Bi2IrHf4 (I4/mcm)
functional: r2SCAN
mean imaginary part of the interband dielectric function from 800 to 2500 nm: 29